First-principles data

formula & case & theory & remark & result \\
\hline
the reaction MoH2(Cp)* → MoH(Cp)* + H* on Mo(110) & - & harmonic transition-state theory on RPBE//rev-vdW-DF2 & an adsorbate's ring lies on the surface, and has nearly left its metal & base-10 logarithm of the per-site reverse rate constant in s⁻¹ at 300 °C and unit coverages 13.1 \\
elementary step SiH3Cl* → SiH2Cl* + H* on the Ir-precovered (19.1 per nm²) Si-terminated IrSi(011) surface, axes b < a < c & supercell area of 1.57 nm² & harmonic transition-state theory on RPBE//rev-vdW-DF2 & an adsorbed state may be short-lived; the saddle is mainly another motion than the bond's breaking & base-10 logarithm of the per-site reverse rate constant in s⁻¹ at 300 °C and unit coverages -4.1 \\
reaction HCOOH* → HCO* + OH* on Ru(0001) precovered with 2.9 tmm per nm² & 1.02 nm² cell, tmm: trimethylenemethane & harmonic transition-state theory on optB88-vdW//rev-vdW-DF2 & the same calculation in rev-vdW-DF2 missed its lab check on clean surfaces' barriers; an adsorbed state may be short-lived & base-10 logarithm of the per-site reverse rate constant in s⁻¹ at 300 °C and unit coverages 8.6 \\
the reaction Ni(tmeda)Cl2* + AlH(CH3)2* → Ni(tmeda)Cl* + AlH(CH3)2Cl* on Al-terminated NiAl(100) & tmeda: tetramethylethylenediamine & harmonic transition-state theory on RPBE//rev-vdW-DF2 & a bond is so stretched that an adsorbate may be little more than its pieces; the barrier may be far too high, as the path may not begin at the reactant's lowest pose; only an estimate, as no saddle converged & base-10 logarithm of the per-site reverse rate constant in s⁻¹ at 300 °C and unit coverages 7.2 \\
RuH2(PF3)2* dissociation into RuH2(PF3)* and PF3* on the Al/Ru-terminated RuAl(110) surface & - & harmonic transition-state theory on rev-vdW-DF2 & this method missed its lab check on barriers; a ligand is bound by another atom than usual & base-10 logarithm of the per-site reverse rate constant in s⁻¹ at 300 °C and unit coverages 8.2 \\
reaction Hf(cyclo[C(CH2)CHCHCHCH])(CH3O)(MeCp)(CH3)* → Hf(CH3O)(MeCp)(CH3)* + cyclo[C(CH2)CHCHCHCH]* on Si-terminated HfSi(210) (axes b < c < a) & - & harmonic transition-state theory on r²SCAN+rVV10//rev-vdW-DF2 & the same calculation in rev-vdW-DF2 missed its lab check on barriers & base-10 logarithm of the per-site reverse rate constant in s⁻¹ at 300 °C and unit coverages -0.9 \\
H transfer to the surface (SiH4* → SiH3* + H*) on the Si-terminated CoSi2(111) slab with a preadsorbed Co layer of 5.4 atoms nm⁻² & supercell area of 1.12 nm² & harmonic transition-state theory on rev-vdW-DF2 & this method missed its lab check on clean surfaces' barriers; no saddle was found on the path & base-10 logarithm of the per-site reverse rate constant in s⁻¹ at 300 °C and unit coverages 5.2; log10 of the reaction probability per gas-surface collision at 300 °C 0.0 \\
reaction Si2H6* + Cl* -> SiH3SiH2* + HCl* on silicon-terminated NbSi2(10-12) precovered with 9.1 Cl/nm² & supercell area of 1.53 nm² & harmonic transition-state theory on optB88-vdW//rev-vdW-DF2 & the same calculation in rev-vdW-DF2 missed its lab check on clean surfaces' barriers; the surface itself rearranges; the layer rearranges into a lower form than its reference; the layer rearranges into a higher form than its reference, and a lower one may exist; an adsorbed state may be short-lived; the layer has a lower arrangement that the search missed; the barrier may be too high, as the path starts above the reactants' lowest state; the search may have missed a lower arrangement of the layer; may include a further rebuilding of the surface & base-10 logarithm of the per-site reverse rate constant in s⁻¹ at 300 °C and unit coverages 4.3 \\
the reaction SiH3CH3* → SiH2CH3* + H* on Ni/Si-terminated NiSi(111) precovered with 6.9 Cl per nm² & 1.16 nm² cell & harmonic transition-state theory on rev-vdW-DF2 & this method missed its lab check on clean surfaces' barriers; the layer rearranges into a higher form than its reference, and a lower one may exist; the saddle has no imaginary mode on a rigid slab; the surface itself rearranges & base-10 logarithm of the per-site reverse rate constant in s⁻¹ at 300 °C and unit coverages 8.4 \\
the reaction CoCl2* → CoCl* + Cl* on Al/Co-terminated CoAl(110) precovered with 14.3 Al per nm² & 0.91 nm² cell & harmonic transition-state theory on RPBE//rev-vdW-DF2 & the surface itself rearranges; an adsorbed state may be short-lived & base-10 logarithm of the per-site reverse rate constant in s⁻¹ at 300 °C and unit coverages 8.8 \\
the reaction Ir(MeCp)(chd)* + O* → Ir(MeCp)* + cyclo[CH(O)CHCH2CH2CHCH]* on Ir(100) & chd: 1,3-cyclohexadiene & harmonic transition-state theory on RPBE//rev-vdW-DF2 & the path may rise further; the barrier may be far too high, as the path may not begin at the reactant's lowest pose; only an estimate, as no saddle converged & base-10 logarithm of the per-site reverse rate constant in s⁻¹ at 300 °C and unit coverages -9.2 \\
CuCl* decomposition into Cu* + Cl* on aluminum-terminated θ-CuAl2(001) with 5.5 Cu per nm² already adsorbed & supercell area of 1.46 nm² & harmonic transition-state theory on r²SCAN+rVV10//rev-vdW-DF2 & the same calculation in rev-vdW-DF2 missed its lab check on clean surfaces' barriers; the surface itself rearranges; an adsorbed state may be short-lived; the layer has a lower arrangement that the search missed; the layer rearranges into a lower form than its reference; a lower path, on which other bonds change too, may exist & base-10 logarithm of the per-site reverse rate constant in s⁻¹ at 300 °C and unit coverages 7.8 \\
bond-breaking step that turns adsorbed Hf(NH3)I into adsorbed Hf(NH3) plus iodine adatom on Hf/N-terminated HfN(100) & - & harmonic transition-state theory on RPBE//rev-vdW-DF2 & a lower minimum than the products' lies just after the saddle & base-10 logarithm of the per-site reverse rate constant in s⁻¹ at 300 °C and unit coverages 12.7 \\
reaction Zr(CH3)Cp2Cl* + H* → ZrCp2Cl* + CH4* on Al-terminated D023-ZrAl3(110) & - & harmonic transition-state theory on RPBE//rev-vdW-DF2 & - & base-10 logarithm of the per-site reverse rate constant in s⁻¹ at 300 °C and unit coverages -4.3 \\
Si3H8* dissociating to SiH3SiHSiH3* + H* on Co/Si-terminated CoSi(100) at 1.3 iPr-amd/nm² & 1.56 nm² cell, iPr-amd: N,N'-diisopropylacetamidinate & harmonic transition-state theory on RPBE//rev-vdW-DF2 & - & base-10 logarithm of the per-site reverse rate constant in s⁻¹ at 300 °C and unit coverages 12.7; log10 γ (reaction probability per gas-phase collision with the surface, no blocking by the layer, 300 °C) 0.0 \\
H loss from adsorbed cyclo[CH2CH2CH2CH2CH2] to give adsorbed cyclo[CH2CH2CH2CH2CH] and adsorbed H on Sc/Si-terminated ScSi(010) (axes ordered c < a < b) & - & harmonic transition-state theory on RPBE//rev-vdW-DF2 & - & base-10 logarithm of the per-site reverse rate constant in s⁻¹ at 300 °C and unit coverages 3.6; log10 of the reaction probability per gas-surface collision at 300 °C -15.3 \\
H transfer to the surface (CH2C* → CHC* + H*) on the Al-terminated Al3Ti(110) slab with a preadsorbed C layer of 10.7 atoms nm⁻² & supercell area of 1.4 nm² & harmonic transition-state theory on rev-vdW-DF2 & this method missed its lab check on clean surfaces' barriers; the surface itself rearranges; the layer rearranges into a higher form than its reference, and a lower one may exist; the layer rearranges into a lower form than its reference; the layer has a lower arrangement that the search missed; counts from the reactant's rearranged layer; may include a further rebuilding of the surface & base-10 logarithm of the per-site reverse rate constant in s⁻¹ at 300 °C and unit coverages 5.6 \\
reaction RhCp(CO)2* + O* → RhCp(CO)* + CO2* on Rh(111) & - & harmonic transition-state theory on r²SCAN+rVV10//rev-vdW-DF2 & the same calculation in rev-vdW-DF2 missed its lab check on barriers; an adsorbate's ring lies on the surface, and has nearly left its metal; a lower path, on which other bonds change too, may exist; the slab's lower magnetic state isn't used & base-10 logarithm of the per-site reverse rate constant in s⁻¹ at 300 °C and unit coverages 2.1 \\
Cl transfer to the surface (SiHCl3* → SiHCl2* + Cl*) on the Si-terminated Mo3Si(110) slab with a preadsorbed I layer of 5.9 atoms nm⁻² & supercell area of 1.35 nm² & harmonic transition-state theory on r²SCAN+rVV10//rev-vdW-DF2 & the same calculation in rev-vdW-DF2 missed its lab check on clean surfaces' barriers; an adsorbed state may be short-lived; the layer rearranges into a higher form than its reference, and a lower one may exist; only an estimate, as no saddle converged & base-10 logarithm of the per-site reverse rate constant in s⁻¹ at 300 °C and unit coverages 9.6 \\
reaction HCl* → Cl* + H* on Ru/Si-terminated CsCl-type RuSi(110) precovered with 3.1 Cl per nm² & supercell area of 0.97 nm² & harmonic transition-state theory on RPBE//rev-vdW-DF2 & - & base-10 logarithm of the per-site reverse rate constant in s⁻¹ at 300 °C and unit coverages 5.2 \\
H transfer to the surface (Si3H8* → SiH3SiHSiH3* + H*) on the Si-terminated TaSi2(10-12) slab with a preadsorbed Br layer of 7.9 atoms nm⁻² & supercell area of 1.53 nm² & harmonic transition-state theory on RPBE//rev-vdW-DF2 & the surface itself rearranges; an adsorbed state may be short-lived; the layer has a lower arrangement that the search missed; the layer rearranges into a higher form than its reference, and a lower one may exist; may include a further rebuilding of the surface; only an estimate, as no saddle converged & base-10 logarithm of the per-site reverse rate constant in s⁻¹ at 300 °C and unit coverages 2.7 \\
reaction Cu(CF3C(O)CC(CF3)O)(cod)* → Cu(cod)* + CF3C(O)CC(CF3)O* on Cu(111) & cod: 1,5-cyclooctadiene & harmonic transition-state theory on RPBE//rev-vdW-DF2 & a lower minimum than the products' lies just after the saddle; no saddle, as the path falls straight to the products & base-10 logarithm of the per-site reverse rate constant in s⁻¹ at 300 °C and unit coverages 7.4 \\
reaction Pt(CH3)3(Cp)* → Pt(CH3)2(Cp)* + CH3* on Pt(111) & - & harmonic transition-state theory on rev-vdW-DF2 & this method missed its lab check on barriers; an adsorbate's ring lies on the surface, and has nearly left its metal & base-10 logarithm of the per-site reverse rate constant in s⁻¹ at 300 °C and unit coverages -16.5 \\
the reaction W(Cp)* → W(cyclo[CCHCHCHCH])* + H* on W(110) & - & harmonic transition-state theory on optB88-vdW//rev-vdW-DF2 & the same calculation in rev-vdW-DF2 missed its lab check on barriers; an adsorbate's ring lies on the surface, and has nearly left its metal & base-10 logarithm of the per-site reverse rate constant in s⁻¹ at 300 °C and unit coverages 4.7 \\